1. calcium copper ruthenate (CaCu₃Ru₄O₁₂) in Im-3, cubic, (100) surface: DFT (r2SCAN) E_surf 1.5 J/m^2
2. CdSnSbP in Cc, monoclinic: hybrid DFT (HSE06) theoretical smallest valence-to-conduction band separation at the same k-point 0.54 eV, theoretical SOC-corrected band gap 0.46 eV, density 5.35 g cm⁻³, E_hull (compound itself excluded from the hull) 23 meV/atom
3. NpTi2O6 in C2/m: hybrid DFT (HSE06) E_f -3.4 eV atom⁻¹
4. SrCu₂GeS₄ in I-42m, tetragonal: hybrid DFT (HSE06) theoretical smallest valence-to-conduction band separation at the same k-point 1.97 eV